Crystal	Space group	Case	Theory	Remark	Result
aluminum gallium vanadium selenide (AlGaV2Se8)	C2	+0.75% biaxial strain parallel to (001)	PBE0+D3(BJ)-ATM	-	theoretical E_gap 1.60 eV
bismuth niobium selenide (BiNbSe4)	Cmmm	-	PW91	doubtful: it includes the strain energy of another functional's geometry	enthalpy of formation -0.34 eV atom⁻¹
HfSnO4	P4/mmm	-	SevenNet-0 (machine-learned potential)	-	enthalpy of formation -2.45 eV atom⁻¹
WSeTe	-	sheet	HSE06	-	theoretical Eg^dir 1.679 eV